First-principles data

Crystal  Symmetry  Case  Method  Remark  Result  measured
AlGa3PtNi3  R3  -  r2SCAN  -  magnetic moment 0.00 μB/atom  -
CaAg7BeAl7Te16  P2  -  HSEsol  -  volumetric mass density 5.25 g/cm³  -
Sr3Ca2As2Te2  R-3m  -  r²SCAN+rVV10  -  atomic volume 33.3 Å³/atom  -
Be2CaN2  I4/mcm  -  r2SCAN  -  ΔEf -1.25 eV atom⁻¹  -
MoY2O6  P2/c  -  r²SCAN+U  -  magnetic moment 0.00 μB/atom  -
GaPdLa  Pnma  -  r2SCAN  -  atomic volume 21.7 Å³/atom  -
MgSiP2  P41212  -  r2SCAN  -  volumetric mass density 2.20 g/cm³; formation energy ΔEcp relative to the most competing phases 71 meV/atom; crystal binding energy relative to isolated atoms 3.75 eV atom⁻¹  MgSiP2 (chalcopyrite, I-42d): density 2.3 g/cm³ (298 K, X-ray)
PrZnAsO  P4/nmm  -  r2SCAN  -  bulk modulus B 77 GPa  -
TlO2H  Pmn21  (001) surface plane  r²SCAN+rVV10  may be polar  E_surf 0.90 J/m2  -
Ta12Sb3Se2  Cmmm  -  r2SCAN  -  atomic volume 20.9 Å³/atom  -
Zr12Si8SeS3  P-1  -  LDA  -  bulk modulus B 151 GPa  -
InAc5As4  Cmcm  -  r²SCAN+rVV10  -  volumetric mass density 7.63 g/cm³; formation energy ΔEcp relative to the most competing phases 13 meV/atom; crystal binding energy relative to isolated atoms 4.94 eV atom⁻¹; DOS at the Fermi level 0.26 per eV per atom  -
Cu2Ac3BaN4  Amm2  -  r2SCAN  -  bulk modulus B 93 GPa  -
Li5AlO4  Pmmn  -  DD-r²SCANH  -  Eg^dir − Eg (DD-r2SCANH) 0.03 eV  -
Nb8Al7MnO31F  P1  (001) surface plane  r2SCAN  -  E_surf 0.76 J/m2  -
Li4IrPtGa2  R3m  (01-12) surface  r2SCAN  -  E_surf 0.88 J/m2  -
PtIr6Mg4As6  Im-3m  (211) surface plane  r2SCAN  -  work function 4.15 eV  -
Si6O25P5  P1  -  HSE06  -  calculated VBM–CBM gap 0.93 eV  -
tetragonal scheelite BiVO4  I41/a  -  G0W0 from r²SCAN (with r²SCAN's spin-orbit coupling added)  -  smallest direct bandgap in single-shot GW (G₀W₀) with spin–orbit effects 3.42 eV; calculated G0W0+SOC direct–fundamental gap difference 0.07 eV  -
La4Ca5Ge10  Amm2  -  r2SCAN  -  atomic volume 25.4 Å³/atom  -
BiLi2SbO6  P2221  (100) surface plane, same facet, different termination  r2SCAN  may be polar  E_surf 1.64 J/m2  -
ZrGeSi  Fdd2  -  r2SCAN  -  atomic volume 17.3 Å³/atom  -
Zn2Ru4Si3  I4/mmm  (001) surface plane, slab: large  r2SCAN  -  CO adsorption energy (r2SCAN) -0.62 eV  -
Pm31AsN30  R-3  -  HSE06  4f levels left out  calculated VBM–CBM gap 0.46 eV  -